| crystal | system | functional | remark | result |
|---|---|---|---|---|
| the gas-phase protolysis NbCl4F + HF → NbCl3F2 + HCl | - | CCSD(T)//ωB97X-D3(BJ) | the same calculation in ωB97M-V missed its lab check on activation energies; its basis overbinds saddles with such heavy atoms, so the barrier is probably too low | enthalpy of activation at 298 K (singlet pathway, from separated reactants) 4.6 kJ/mol |
| gas-phase abstraction process Al(CH3CH(CH3)O)(CH3)2 + H → Al(CH3CH(CH2)O)(CH3)2 + H2 | - | PBE0-D3(BJ)//ωB97X-D3(BJ) | the same calculation in ωB97M-V missed its lab check on activation energies | enthalpic barrier at 298 K from infinitely separated reactants along the doublet reaction path 19.6 kJ/mol |
| the gas-phase protolysis Hf(OH)2Cl2 + H2O → Hf(OH)3Cl + HCl | - | ωB97M-V//ωB97X-D3(BJ) | this method missed its lab check on activation energies; the saddle lies below the separated products | enthalpy of activation at 298 K (singlet pathway, from separated reactants) 17.6 kJ/mol |
| the gas-phase silylation Ni(tmeda)Cl2 + SiH4 → Ni(tmeda)(SiH3)Cl + HCl | tmeda: tetramethylethylenediamine | PW6B95-D3(BJ)//ωB97X-D3(BJ) | not checked against measurements | Δ‡H at 298 K (triplet PES, referenced to separated reactants) 141.2 kJ/mol |
| gas-phase abstraction pathway from IrH(CO)4 + NH2 to Ir(CO)4 + NH3 | - | PW6B95-D3(BJ)//ωB97X-D3(BJ) | the same calculation in ωB97M-V missed its lab check on activation energies; strong spin-orbit coupling is left out | enthalpic barrier at 298 K from infinitely separated reactants along the doublet reaction path -3.6 kJ/mol |
| protolysis reaction TaCl5(g) + CH3C(O)OH(g) → Ta(CH3C(O)O)Cl4(g) + HCl(g) | - | PBE0-D3(BJ)//ωB97X-D3(BJ) | the same calculation in ωB97M-V missed its lab check on activation energies; part of the path wasn't followed, so the barrier may be higher | enthalpy of activation at 298 K (singlet pathway, from separated reactants) -1.6 kJ/mol |
| homogeneous gas-phase protolytic reaction between TaBr2I3 and HI producing TaBrI4 and HBr | - | CCSD(T)//ωB97X-D3(BJ) | the same calculation in ωB97M-V missed its lab check on activation energies; its basis overbinds saddles with such heavy atoms, so the barrier is probably too low | enthalpy of activation at 298 K (singlet pathway, from separated reactants) 19.1 kJ/mol |
| gas-phase oxidative addition IrCp + CH3OH → IrH(CH3O)Cp | - | ωB97M-V//ωB97X-D3(BJ) | this method missed its lab check on activation energies; strong spin-orbit coupling is left out | enthalpy of activation at 298 K (singlet pathway, from separated reactants) -60.4 kJ/mol |
| homogeneous gas-phase protolytic reaction between TaHF4 and H2 producing TaH2F3 and HF | - | ωB97M-V//ωB97X-D3(BJ) | this method missed its lab check on activation energies; the saddle lies below the separated products | enthalpy of activation at 298 K (singlet pathway, from separated reactants) 157.3 kJ/mol |
| gas-phase reaction Hf(CH3O)(MeCp)2(CH3) + SiH3OSiOSiH3 → Hf(Si(CH3)(OSiH3)2)(CH3O)(MeCp)2 | second reactant: a molecular model of a twofold Si, which is a silylene; surface modeled: silica | PBE0-D3(BJ)//ωB97X-D3(BJ) | not checked against measurements | enthalpy of activation at 298 K (singlet pathway, from separated reactants) -16.2 kJ/mol |
| the gas-phase abstraction IrH(PF3)4 + CH3 → Ir(PF3)4 + CH4 | - | ωB97M-V//ωB97X-D3(BJ) | this method missed its lab check on activation energies; strong spin-orbit coupling is left out | enthalpic barrier at 298 K from infinitely separated reactants along the doublet reaction path -0.2 kJ/mol |
| the gas-phase abstraction ReCl5 + CH3 → ReCl4 + CH3Cl | - | PBE0-D3(BJ)//ωB97X-D3(BJ) | the same calculation in ωB97M-V missed its lab check on activation energies; strong spin-orbit coupling is left out | 298 K activation enthalpy along the spin-quartet route from the free reactants -4.9 kJ/mol |
| homogeneous gas-phase protolytic reaction between MoO2Cl2 and CH3SH producing MoO2(CH3S)Cl and HCl | - | r2SCAN-D4//ωB97X-D3(BJ) | the same calculation in ωB97M-V missed its lab check on activation energies | enthalpy of activation at 298 K (singlet pathway, from separated reactants) 39.7 kJ/mol |
| gas-phase reaction Ru(dmbd)(CO)2 + Si(CH3)(OSiH3)3 → Ru(Si(OSiH3)3)(dmbd)(CH3)(CO)2 | second reactant: a molecular model of a methyl; surface modeled: a low-k organosilicate; dmbd: 2,3-dimethylbutadiene | ωB97M-V//ωB97X-D3(BJ) | not checked against measurements; part of the path wasn't followed, so the barrier may be higher | enthalpy of activation at 298 K (singlet pathway, from separated reactants) 25.4 kJ/mol |
| gas-phase abstraction pathway from ScBr3 + GeH3 to ScBr2 + GeH3Br | - | r2SCAN-D4//ωB97X-D3(BJ) | the same calculation in ωB97M-V missed its lab check on activation energies; the saddle lies below the separated products; a lower saddle may exist | enthalpic barrier at 298 K from infinitely separated reactants along the doublet reaction path 14.1 kJ/mol |
| Ta(N(CH3)2)5 + CH3 → Ta(CH3NCH2)(N(CH3)2)4 + CH4 (gas-phase abstraction) | - | r2SCAN-D4//ωB97X-D3(BJ) | the same calculation in ωB97M-V missed its lab check on activation energies | enthalpic barrier at 298 K from infinitely separated reactants along the doublet reaction path 11.8 kJ/mol |
| homogeneous gas-phase protolytic reaction between WH2Br3 and H2 producing WH3Br2 and HBr | - | PW6B95-D3(BJ)//ωB97X-D3(BJ) | the same calculation in ωB97M-V missed its lab check on activation energies; the saddle lies below the separated products; strong spin-orbit coupling is left out | enthalpic barrier at 298 K from infinitely separated reactants along the doublet reaction path 104.9 kJ/mol |
| the gas-phase protolysis WCl4F + HF → WCl3F2 + HCl | - | r2SCAN-D4//ωB97X-D3(BJ) | the same calculation in ωB97M-V missed its lab check on activation energies; strong spin-orbit coupling is left out | enthalpic barrier at 298 K from infinitely separated reactants along the doublet reaction path -16.7 kJ/mol |
| gas-phase protolysis TiCpCl3 + CH3OH → Ti(CH3O)Cl3 + CpH | - | PW6B95-D3(BJ)//ωB97X-D3(BJ) | the same calculation in ωB97M-V missed its lab check on activation energies; part of the path wasn't followed, so the barrier may be higher | enthalpy of activation at 298 K (singlet pathway, from separated reactants) 108.0 kJ/mol |
| abstraction reaction Ta(CH3)3Cl2 + O → Ta(CH2)(CH3)2Cl2 + OH in the gas phase | - | ωB97M-V//ωB97X-D3(BJ) | this method missed its lab check on activation energies; the saddle lies below the separated products | Δ‡H at 298 K (triplet PES, referenced to separated reactants) -125.2 kJ/mol |
| ligand redistribution AlH(CH3)2(g) + SiH4(g) → AlH2(CH3)(g) + SiH3CH3(g) | - | PBE0-D3(BJ)//ωB97X-D3(BJ) | not checked against measurements | enthalpy of activation at 298 K (singlet pathway, from separated reactants) 75.1 kJ/mol |
| ligand redistribution InHF2(g) + SiH4(g) → InH2F(g) + SiH3F(g) | - | r2SCAN-D4//ωB97X-D3(BJ) | not checked against measurements | enthalpy of activation at 298 K (singlet pathway, from separated reactants) -5.9 kJ/mol |
| gas-phase ligand exchange TaH3Cp2 + SiH2Cl2 → TaH2Cp2Cl + SiH3Cl | - | PW6B95-D3(BJ)//ωB97X-D3(BJ) | not checked against measurements; part of the path wasn't followed, so the barrier may be higher | enthalpy of activation at 298 K (singlet pathway, from separated reactants) 59.0 kJ/mol |
| gas-phase ligand exchange ScCl3 + Si(CH3)3(N(CH3)2) → Sc(N(CH3)2)Cl2 + SiCl(CH3)3 | - | PW6B95-D3(BJ)//ωB97X-D3(BJ) | not checked against measurements; the saddle lies below the separated products | enthalpy of activation at 298 K (singlet pathway, from separated reactants) 0.7 kJ/mol |